DFT results

Compound; Symmetry; System; Functional; Result
orthorhombic NaSr3Sb2H; Immm; -; SevenNet-0 (machine-learned potential); lowest optical phonon at the zone centre (negative if imaginary) -287.0 cm⁻¹
YPt2Ga; -; (10-10) film, about 11 Å thick (on the ordered crystal's own axes), with Ni for the outermost Pt; HSE; work function 3.36 eV